Simulation summary

ordered Mg0.5Zn1.5MnSe3 [P-62m, no. 189] by BLYP (remark: doubtful: it includes the strain energy of another functional's geometry) → mixing energy relative to MgMn5Se6 and MgZn5Se6 in the P-62m structure -0.566 meV/atom